First-principles data

## NaCuInS3 (Imm2)
MACE-MPA-0 (machine-learned potential) results
remark: without LO-TO splitting
top optical phonon: 310 cm-1

## orthorhombic Ca₅Ga₂As₆ (Pbam, orthorhombic), (100) plane strained biaxially by +1.2%
r2SCAN results
longest distance from Ga to its first shell of neighbours: 2.692 Å
strain normal to the (100) plane: -0.480 %

## WMoSe₄, two-dimensional crystal
PET-MAD-S 1.6+D3(BJ) (machine-learned potential) results
mean in-plane Young's modulus of the sheet: 110.6 N/m

## cubic K₂TlCrF₆ (Fm-3m, cubic)
PBE+U results
energy of formation: -2.86 eV/atom

## HfSi5C6 (Pm)
HSE06 results
theoretical smallest direct gap: 2.313 eV

## tetragonal Pt₂CuAl (P4/mmm, tetragonal), ε = +3% along [110], all other strain components zero
TPSS results
density of states within about 0.2 eV of the Fermi level: 0.185 states/eV per atom
mean Fermi velocity: 6.249 10⁵ m/s

## SnSSe, sheet, -0.8% biaxial strain in its plane
PBE results
lowest optical phonon at the zone centre (negative if imaginary): 127.6 cm⁻¹

## Rb3Y2P3 (R-3m)
PET-OMAD-S (machine-learned potential) results
bulk modulus: 21 GPa